formula	space group	theory	energy spacing of the two uppermost valence bands [eV]
double perovskite strontium yttrium tantalate	-	r2SCAN meta-GGA	0.00
tetragonal Hg<sub>2</sub>CdZnS<sub>4</sub>	I-42m	r2SCAN meta-GGA	0.00
triclinic C<sub>16</sub>H<sub>18</sub>N<sub>2</sub>Zn	P-1	r²SCAN+rVV10	0.06
monoclinic Ag<sub>3</sub>In<sub>2</sub>(AsO<sub>4</sub>)<sub>3</sub>	C2/c	r2SCAN meta-GGA	0.00
monoclinic C<sub>7</sub>H<sub>8</sub>ClNO<sub>3</sub>S	Cc	r²SCAN+rVV10	0.00
monoclinic LuBiO<sub>4</sub>	P2<sub>1</sub>/c	r2SCAN meta-GGA	0.00
cubic K<sub>2</sub>PdHgH<sub>6</sub>	Fm-3m	r2SCAN meta-GGA	2.13
tetragonal K<sub>2</sub>HgSnSe<sub>4</sub>	I-42m	r²SCAN+rVV10	0.00